Computed values

formula & symmetry & system & theory & result \\
\hline
Be$_2$SrK$_2$F$_8$ & R$\bar{3}$m, #166 & - & HSE06+BSE & binding energy E$_b$ of the lowest-energy direct exciton 1.847 eV; energy of the first bright exciton 7.723 eV; refractive index at 589 nm including excitonic effects 1.461 \\
C$_3$H$_5$N$_9$ & P$\bar{1}$, #2 & at p = 1.5 GPa & HSE06+BSE & binding energy E$_b$ of the lowest-energy direct exciton 1.276 eV; energy of the first bright exciton 3.651 eV; refractive index at 589 nm including excitonic effects 1.825 \\
BiMgRbCl$_6$ & P312, #149 & at p = 4.5 GPa & HSE06+BSE & binding energy E$_b$ of the lowest-energy direct exciton 0.827 eV; energy of the first bright exciton 4.104 eV; onset energy of strong light absorption (abs. coeff. 10/μm) 3.951 eV; reflectivity at 589 nm 12.30 %; refractive index n (λ = 589 nm) 2.080 \\
C$_7$H$_6$FN$_3$O$_4$S$_2$ & P1, #1 & - & HSE06+BSE & binding energy E$_b$ of the lowest-energy direct exciton 1.675 eV; energy of the first bright exciton 3.251 eV; refractive index at 589 nm including excitonic effects 1.867 \\
Si$_2$H$_7$NS & Cc, #9 & (001)-plane biaxial strain: +1.5% & HSE06+BSE & binding energy E$_b$ of the lowest-energy direct exciton 0.627 eV; energy of the first bright exciton 3.469 eV; refractive index at 589 nm including excitonic effects 2.102 \\
C$_3$H$_{12}$GaN & R3m, #160 & - & HSE06+BSE & binding energy E$_b$ of the lowest-energy direct exciton 2.053 eV; energy of the first bright exciton 4.939 eV; refractive index at 589 nm including excitonic effects 1.690 \\
1T-hafnium disulfide & P$\bar{3}$m1, #164 & uniaxially strained by +1% along [0001] & HSE06+BSE & binding energy E$_b$ of the lowest-energy direct exciton 0.272 eV; energy of the first bright exciton 2.486 eV \\
BaBF$_5$ & Pmn2$_1$, #31 & (001)-plane biaxial strain: +1.5% & HSE06+BSE & binding energy E$_b$ of the lowest-energy direct exciton 2.076 eV; energy of the first bright exciton 7.703 eV; refractive index at 589 nm including excitonic effects 1.508 \\
C$_5$H$_8$F$_4$N$_2$O & C2/c, #15 & - & HSE06+BSE & binding energy E$_b$ of the lowest-energy direct exciton 3.218 eV; refractive index at 589 nm including excitonic effects 1.615 \\
C$_4$H$_8$N$_3$O$_4$As & P1, #1 & - & HSE06+BSE & binding energy E$_b$ of the lowest-energy direct exciton 1.814 eV; energy of the first bright exciton 3.116 eV; refractive index at 589 nm including excitonic effects 1.837 \\
C$_6$H$_{12}$N$_2$O$_8$ & P$\bar{1}$, #2 & - & HSE06+BSE & binding energy E$_b$ of the lowest-energy direct exciton 3.836 eV; energy of the first bright exciton 4.344 eV \\
Ge$_2$H$_6$O$_2$Te & Cmcm, #63 & - & HSE06+BSE & binding energy E$_b$ of the lowest-energy direct exciton 0.970 eV; energy of the first bright exciton 2.614 eV; refractive index at 589 nm including excitonic effects 2.217 \\
C$_2$H$_4$N$_2$Te$_2$ & P2$_1$/c, #14 & - & G0W0+BSE & binding energy E$_b$ of the lowest-energy direct exciton 0.585 eV \\
xenon tetrafluoride (XeF$_4$) & I4/m, #87 & - & HSE06+BSE & binding energy E$_b$ of the lowest-energy direct exciton 3.474 eV; energy of the first bright exciton 3.583 eV \\
carbonyl sulfide (COS) & R3m, #160 & (10$\bar{1}$0)-plane biaxial strain: +1% & HSE06+BSE & binding energy E$_b$ of the lowest-energy direct exciton 4.235 eV; energy of the first bright exciton 4.874 eV \\
C$_6$HBr$_2$N$_3$O$_6$ & C2, #5 & - & HSE06+BSE & binding energy E$_b$ of the lowest-energy direct exciton 3.277 eV; energy of the first bright exciton 2.559 eV \\